Computed values

Crystal & System & Method & Remark & Result \\
\hline
reaction Rh(MeCp)(chd)* → Rh(MeCp)* + chd* on Rh(211) precovered with 1.7 (MeCp) per nm² & 1.78 nm² cell, chd: 1,3-cyclohexadiene & rev-vdW-DF2 & this method missed its lab check on clean surfaces' barriers; the layer has a lower arrangement that the search missed; DFT didn't follow the whole path & E$_{TS}$ relative to the gas-phase reactant -1.06 eV \\
reaction Ru(acac)3* → Ru(CH3C(O)CC(CH3)O)(acac)2* + H* on Al-terminated RuAl(100) precovered with 2.5 CH3 per nm² & 1.61 nm² cell, acac: acetylacetonate & r²SCAN+rVV10//rev-vdW-DF2 & the same calculation in rev-vdW-DF2 missed its lab check on clean surfaces' barriers; any barrier to entering the layer is left out & E$_{TS}$ relative to the gas-phase reactant -1.41 eV \\
the reaction MoH2(EtCp)2* → MoH2(cyclo[C(CH2CH2)CHCHCHCH])(EtCp)* + H* on Mo(110) precovered with 1.7 (EtCp) per nm² & 1.75 nm² cell & rev-vdW-DF2 & this method missed its lab check on clean surfaces' barriers & E$_{TS}$ relative to the gas-phase reactant -2.74 eV; change in transition-state energy from the clean surface, with both energies relative to the gas 1.32 eV \\
reaction Ni(CH2CHCH2)(Cp)* → Ni(CH2CHCH2)* + (Cp)* on Ni/Si-terminated NiSi(111) precovered with 5.2 Cl per nm² & surface cell area 1.16 nm² & RPBE//rev-vdW-DF2 & the saddle has no imaginary mode on a rigid slab; the layer rearranges into a higher form than its reference, and a lower one may exist; the search may have missed a lower arrangement of the layer; DFT didn't follow the whole path & E$_{TS}$ relative to the gas-phase reactant 2.15 eV \\
CH$_3$CH$_2$OH* → CH$_3$CH$_2$O* + H* step on the (0001) facet of Ru precovered with 1.3 hfac per nm² & 1.59 nm² cell, hfac: hexafluoroacetylacetonate & rev-vdW-DF2 & this method missed its lab check on clean surfaces' barriers; the barrier may be too high, as the path starts above the reactants' lowest state; any barrier to entering the layer is left out & E$_{TS}$ relative to the gas-phase reactant -0.14 eV \\
reaction Ir(EtCp)(cod)* → Ir(EtCp)* + cod* on Ir(211) precovered with 7.7 NH per nm² & 1.82 nm² cell, cod: 1,5-cyclooctadiene & rev-vdW-DF2 & this method missed its lab check on clean surfaces' barriers; the path may rise further; only an estimate, as no saddle converged & E$_{TS}$ relative to the gas-phase reactant 1.31 eV \\
reaction Cu(hfac)(cod)* → Cu(hfac)* + cod* on Al-terminated θ-CuAl2(001) precovered with 3.8 C2H5 per nm² & 1.83 nm² cell, cod: 1,5-cyclooctadiene, hfac: hexafluoroacetylacetonate & r²SCAN+rVV10//rev-vdW-DF2 & the same calculation in rev-vdW-DF2 missed its lab check on clean surfaces' barriers; the surface itself rearranges; the layer rearranges into a higher form than its reference, and a lower one may exist; further bonds break past the saddle & E$_{TS}$ relative to the gas-phase reactant -2.17 eV \\
reaction Co(iPr-amd)2* → Co(iPr-amd)* + iPr-amd* on Si-terminated CoSi2(111) precovered with 4.0 I per nm² & 1.49 nm² cell, iPr-amd: N,N'-diisopropylacetamidinate & optB88-vdW//rev-vdW-DF2 & the same calculation in rev-vdW-DF2 missed its lab check on clean surfaces' barriers; a lower path may have been missed; any barrier to entering the layer is left out & E$_{TS}$ relative to the gas-phase reactant -0.31 eV \\
SiH$_3$SiH$_2$–H bond-breaking step Si$_2$H$_6$* → SiH$_3$SiH$_2$* + H* on Si-terminated NbSi$_2$(10$\bar{1}$2) with 7.8 CH$_3$ nm⁻² preadsorbed & surface cell area 1.53 nm² & optB88-vdW//rev-vdW-DF2 & the same calculation in rev-vdW-DF2 missed its lab check on clean surfaces' barriers; the surface itself rearranges; the layer rearranges into a higher form than its reference, and a lower one may exist; may include a further rebuilding of the surface; any barrier to entering the layer is left out; only an estimate, as no saddle converged & E$_{TS}$ relative to the gas-phase reactant 0.01 eV \\